DFT results

Formula	Space group	Method	Result
GaZrF5	P21/c	r2SCAN shifted to the HSE06 gap	index of refraction along b at a wavelength of 589 nm 1.76; refractive index for 589 nm light polarised at an angle of 35° to the a-axis 1.76; n at 589 nm along the indicatrix axis 16° from the crystallographic c axis 1.85
AgHf(BO3)2	C2/c	r2SCAN shifted to the HSE06 gap	n at 589 nm along the indicatrix axis 24° from the crystallographic c axis 1.37; index of refraction along b at a wavelength of 589 nm 2.35; refractive index for 589 nm light polarised at an angle of 43° to the a-axis 2.67